Simulation summary

| formula | system | theory | remark | result |
|---|---|---|---|---|
| anatase-type TiO2 with a clean exposed (101) plane | ordered monolayer of the carboxylic acid C13H23F3O2 (R-COOH → RCOO* + H*, R = 12,12,12-trifluorododecyl, H* on a surface anion), areal density 3.88 nm⁻², 3-molecule supercell | BEEF-vdW on rev-vdW-DF2 geometries | this kind of calculation missed its lab check; such changes were mostly too negative; protons moved, so the layer isn't quite the equation's product | change in work function on coating (the step in the vacuum level, with no band bending) -0.21 eV |
| unmodified ruthenium (0001) | ordered monolayer of the carboxylic acid C8H8O2 (R-COOH → RCOO* + ½ H2, R = benzyl), areal density 3.17 nm⁻², 1-molecule supercell | optB88-vdW on rev-vdW-DF2 geometries | this kind of calculation missed its lab check; such changes were mostly too negative; noisy by about 0.05 eV | change in work function on coating -1.27 eV |
| unmodified silver (111) | ordered monolayer of the amine C12H27N (R-NH2 → RNH2*, R = dodecyl), areal density 5.56 nm⁻², 2-molecule supercell | BEEF-vdW on rev-vdW-DF2 geometries | this kind of calculation missed its lab check; such changes were mostly too negative; not every molecule is bonded to the surface | change in work function on coating -1.67 eV |
| bare AlN(10-10) | ordered monolayer of the amine C10H6F17N (R-NH2 → RNH2*, R = 1H,1H,2H,2H-perfluorodecyl), 3.24 molecules per nm², 1 per cell | BEEF-vdW on rev-vdW-DF2 geometries | this kind of calculation missed its lab check; such changes were mostly too negative; protons moved, so the layer isn't quite the equation's product | change in work function on coating (the step in the vacuum level, with no band bending) 0.33 eV |
| unmodified aluminum (111) | ordered monolayer of the sulfonic acid C18H38O3S (R-SO3H → RSO3* + ½ H2, R = octadecyl), areal density 4.84 nm⁻², 1-molecule supercell | r²SCAN+rVV10 on rev-vdW-DF2 geometries | this kind of calculation missed its lab check; such changes were mostly too negative; a thicker slab binds a little more weakly | change in work function on coating -2.06 eV |
| bare RuAl(110) | ordered monolayer of the carboxylic acid C7H5F9O2 (R-COOH → RCOO* + ½ H2, R = 1H,1H,2H,2H-perfluorohexyl), 3.19 molecules per nm², 2 per cell | optB88-vdW on rev-vdW-DF2 geometries | this kind of calculation missed its lab check; r2SCAN+rVV10's magnetism here may be an artefact; such changes were mostly too negative; noisy by about 0.05 eV | change in work function on coating 0.88 eV |
| unmodified copper (100) | ordered monolayer of the carboxylic acid C12H22O2 (R-COOH → RCOO* + ½ H2, R = undec-10-enyl), areal density 3.94 nm⁻², 1-molecule supercell | rev-vdW-DF2 | this kind of calculation missed its lab check; such changes were mostly too negative | change in work function on coating -0.48 eV |
| (0001) face of α-quartz (SiO2) carrying 9.7 geminal silanol groups per square nanometre | ordered monolayer of the silanetriol C6H3F5O3Si (O-H* + R-Si(OH)3 → O-Si(OH)2R* + H2O, R = pentafluorophenyl), areal density 3.25 nm⁻², 2-molecule supercell | optB88-vdW on rev-vdW-DF2 geometries | this kind of calculation missed its lab check; such changes were mostly too negative; the silanes aren't cross-linked; includes a rearrangement of the surface | change in work function on coating (the step in the vacuum level, with no band bending) 0.34 eV |
| unmodified tantalum (110) | ordered monolayer of the thiol C11H22S (R-SH → RS* + ½ H2, R = undec-10-enyl), areal density 3.72 nm⁻², 2-molecule supercell | BEEF-vdW on rev-vdW-DF2 geometries | this kind of calculation missed its lab check; such changes were mostly too negative | change in work function on coating -1.81 eV |
| uncovered (110) surface of SnO2 with the rutile structure | ordered monolayer of the phosphonic acid C10H6F17O3P (R-PO(OH)2 → RPO3H* + H*, R = 1H,1H,2H,2H-perfluorodecyl, H* on a surface anion), areal density 1.86 nm⁻², 2-molecule supercell | optB88-vdW on rev-vdW-DF2 geometries | this kind of calculation missed its lab check; sensitive to the slab's thickness; such changes were mostly too negative; protons moved, so the layer isn't quite the equation's product | change in work function on coating (the step in the vacuum level, with no band bending) -0.03 eV |
| bare MgO(100) | ordered monolayer of the amine C6H7N (R-NH2 → RNH2*, R = phenyl), 3.79 molecules per nm², 2 per cell | rev-vdW-DF2 | this kind of calculation missed its lab check; such changes were mostly too negative | change in work function on coating (the step in the vacuum level, with no band bending) -0.54 eV |
| unfunctionalized GaN(10-10) | ordered monolayer of the phosphonic acid C11H23O3P (R-PO(OH)2 → RPO3H* + H*, R = undec-10-enyl, H* on a surface anion), areal density 4.06 nm⁻², 2-molecule supercell | rev-vdW-DF2 | this kind of calculation missed its lab check; such changes were mostly too negative; protons moved, so the layer isn't quite the equation's product | change in work function on coating (the step in the vacuum level, with no band bending) 0.74 eV |